{"formula": "Ta3NbRu4", "sg": "I4/mmm", "xc": "GGA-PBEsol", "remark": "doubtful: the cell and its end members may not have kept one structure", "energy of mixing from TaRu and NbRu in the P4/mmm structure [meV/atom]": -0.552}